Calculated properties

compound & symmetry & case & method & remark & result \\
\hline
Pb4SnSTe4 & I4/mmm & -2.4% uniaxial strain along [001] & r2SCAN meta-GGA & - & energy difference ΔE with respect to the unstrained lattice 7.601 meV atom⁻¹; uniaxial stress (tension positive) -3.209 GPa \\
Sc2TiO & P63/mmc & +1% biaxial strain in the (0001) plane & SevenNet-l3i5 (machine-learned potential) & - & energy difference ΔE with respect to the unstrained lattice 1.662 meV atom⁻¹; average in-plane stress (tensile positive) 1.576 GPa \\
MnSn2 (manganese distannide) & I4/mcm & +2.4% uniaxial strain along [001] & SevenNet-l3i5 (machine-learned potential) & - & energy difference ΔE with respect to the unstrained lattice 3.480 meV atom⁻¹; uniaxial stress (tension positive) 2.178 GPa \\
Ca8Co & Fm-3m & -0.75% uniaxial strain along [110] & PET-OMAD-S (machine-learned potential) & - & energy difference ΔE with respect to the unstrained lattice 0.197 meV atom⁻¹; uniaxial stress (tension positive) -0.230 GPa \\
Cr2Ir & Cmcm & +3% biaxial strain in the (001) plane & DFT (PBEsol) & - & energy difference ΔE with respect to the unstrained lattice 26.09 meV atom⁻¹; average in-plane stress (tensile positive) 10.96 GPa \\
hcp Al & P63/mmc & -1.6% uniaxial strain along [0001] & DFT-LDA & doubtful: the k-mesh, or the interpolation on it, may be too coarse & energy difference ΔE with respect to the unstrained lattice 2.505 meV atom⁻¹; uniaxial stress (tension positive) -3.036 GPa \\
hexagonal mercuric oxide & - & +1.5% biaxial strain in the (10-10) plane & rev-vdW-DF2 & - & energy difference ΔE with respect to the unstrained lattice 1.143 meV atom⁻¹; average in-plane stress (tensile positive) 0.874 GPa \\
RuPdNi2B2 & Fmm2 & -0.8% biaxial strain in the (010) plane & r2SCAN meta-GGA & - & energy difference ΔE with respect to the unstrained lattice 1.669 meV atom⁻¹; average in-plane stress (tensile positive) -3.384 GPa \\
cubic perovskite potassium tantalate & - & +2% biaxial strain in the (110) plane, other dimensions held & DFT (PBEsol) & - & energy difference ΔE with respect to the unstrained lattice 14.09 meV atom⁻¹; average in-plane stress (tensile positive) 8.747 GPa \\
In2Ga2P3As & Pm & -0.75% biaxial strain in the (001) plane & DFT (PBEsol) & - & energy difference ΔE with respect to the unstrained lattice 1.284 meV atom⁻¹; average in-plane stress (tensile positive) -1.112 GPa \\
ilmenite-type manganese metagermanate & - & -0.5% biaxial strain in the (0001) plane & SevenNet-0 (machine-learned potential) & - & energy difference ΔE with respect to the unstrained lattice 0.584 meV atom⁻¹; average in-plane stress (tensile positive) -1.702 GPa \\
InGa4AlP6 & Pmm2 & +1% uniaxial strain along [001] & GFN1-xTB (tight binding) & - & energy difference ΔE with respect to the unstrained lattice 0.487 meV atom⁻¹; uniaxial stress (tension positive) 0.690 GPa \\
C8H14O4 & P1 & +1% biaxial strain in the (010) plane & rVV10 & - & energy difference ΔE with respect to the unstrained lattice 0.068 meV atom⁻¹; average in-plane stress (tensile positive) 0.178 GPa \\
Ru2CoPt4Cu & P4/mmm & -1.5% biaxial strain in the (001) plane & PET-OMat-S (machine-learned potential) & - & energy difference ΔE with respect to the unstrained lattice 7.028 meV atom⁻¹; average in-plane stress (tensile positive) -5.558 GPa \\
Cu6Hf2TaAs6 & P-31m & +1.5% biaxial strain in the (11-20) plane & PET-OMAD-S (machine-learned potential) & - & energy difference ΔE with respect to the unstrained lattice 3.313 meV atom⁻¹; average in-plane stress (tensile positive) 2.127 GPa \\
Ba6ZrO8 & Fm-3m & +2.25% shear strain between [110] and [001] & rigid-ion Morse (force field) & - & energy difference ΔE with respect to the unstrained lattice 0.843 meV atom⁻¹; shear stress 0.570 GPa \\